Compound & Symmetry & Functional & V_zz at the Zn nucleus [×10²¹ V/m²] & Zn quadrupolar asymmetry parameter η_Q & Size of the Zn NMR quadrupolar coupling C_Q [MHz] & Position of the highest-frequency peak in the zinc NQR spectrum [MHz] & V_zz at the Zr nucleus [×10²¹ V/m²] & Zr quadrupolar asymmetry parameter η_Q \\
\hline
Sr2ZnZrSe5 & Cmc21, No. 36 & r2SCAN+rVV10 & 7.36 & 0.42 & 21.7 & 6.31 & -5.39 & 0.18 \\